First-principles data

compound, case, method, remark, result
a-Si3N4 surface bearing 4.3 NH2 groups and 4.3 NH groups per nm², "reaction N-H* + MoO2Cl2 → N-MoO2Cl* + HCl at a full inhibitor layer of 1,2-ethanedithiol (bound by ethanedithiol + NH2* → C2H5S2* + NH3; 3.4 per nm²), less one molecule per cell,, 1.16 nm² cell", r2SCAN+rVV10, an unconfirmed saddle; one patch of a glass that a learned potential made; the reference layer relaxed to a lower form; the slab has a lower form, reacting Mo-N distance at the transition state (shorter of two) 2.06 Å; reacting Mo-N distance at the transition state (longer of two) 2.33 Å; reacting N-H distance at the transition state 1.69 Å; reacting Mo-Cl distance at the transition state 3.82 Å; reacting H-Cl distance at the transition state 1.35 Å
clean tungsten (110) surface, "reaction Mo(NMe2)4 → Mo(NMe2)3* + NMe2* (Mo(NMe2)4 = tetrakis(dimethylamido)molybdenum) at a full inhibitor layer of aniline (bound by aniline → C6H6N* + ½ H2; 2.0 per nm²), 1.48 nm² cell", r2SCAN+rVV10, its electronic state is in doubt, reacting Mo-N distance at the transition state 2.61 Å; reacting Mo-W distance at the transition state 2.92 Å; reacting N-W distance at the transition state 2.24 Å